In2GeS in I-42d was studied in r2SCAN+SOC, where its volume equals 27.8 Å³/atom.

Mo6Mn4CoPd in I4/mmm was studied in DFT (PBEsol), where its bulk modulus B equals 269 GPa.

Within DFT (PBEsol), Sr2RuInO6 in Fm-3m (remark: not the ground state) is found to have a G_H of 70.31 GPa, a Hill-averaged Young's modulus of 183.9 GPa, an elastic tensor component C11 of 302.6 GPa, an elastic tensor component C12 of 87.98 GPa, an elastic tensor component C44 of 52.64 GPa and a largest atomic spin magnetic moment of 1.640 μ_B.

Within hybrid DFT (HSE06), PtPd2Al in I4/mcm is found to have an electronic DOS in a window of about ±0.4 eV centered on the Fermi energy of 0.422 states/eV per atom.

Within PET-OMat-S+D3(BJ) (machine-learned potential), Cd6S5Se in C222 is found to have a volume of 25.7 Å³/atom.

Within MACE-MPA-0 (machine-learned potential), 2H-VTe2 in P63/mmc (remark: doubtful: it includes the strain energy of another functional's geometry) is found to have a ΔE_f of -0.30 eV atom⁻¹.

HfPtPd2 in I4/mmm was studied in MACE-MPA-0 (machine-learned potential), where its G_H equals 64.44 GPa, its Hill-averaged Young's modulus equals 172.9 GPa, its elastic tensor component C11 equals 226.0 GPa, its elastic tensor component C12 equals 176.5 GPa, its elastic tensor component C13 equals 143.2 GPa and its elastic tensor component C33 equals 256.9 GPa.

Si7Ge5P16 in P1 was studied in r2SCAN+D3(BJ)-ATM (remark: doubtful), where its mean electronic dielectric constant ε_∞ equals 12.75 and its long-wavelength index of refraction (isotropic average) equals 3.570.